DFT results

Na₃GaTe₄ [I4̄2m] by r²SCAN => DOS within ~0.2 eV of EF 1.082 states/eV per atom